Computed values

| crystal | space group | theory | result |
|---|---|---|---|
| CsKBr2 | Fm-3m | PET-OMat-S+D3(BJ) (machine-learned potential) | formation energy -2.0 eV/atom |
| MoRh2Cu | Pmmm | PBEsol | volume 13 Å³/atom |
| SrHg2Mg2 | I4/mmm | r2SCAN+rVV10 | formation energy -0.4 eV/atom |
| NaYLuF7 | Amm2 | AK13 | computed smallest direct gap 7.883 eV |